Simulation summary

| crystal | system | theory | site spin magnetisation (Voronoi-cell integration) [electrons] | spin-up minus spin-down s occupation in the atom's PAW sphere [electrons] | p-projected spin magnetization within the atom's PAW sphere [electrons] |
|---|---|---|---|---|---|
| diamond cubic Si | substitutional Mg impurity, charge -1, spin 1/2, about C3v symmetry, nucleus: Si with 4 Si at 2.35 to 2.36 Å, 5.77 Å from the atom with the most spin, mean of 3 alike | HSE | 0.015 | 0.001 | 0.006 |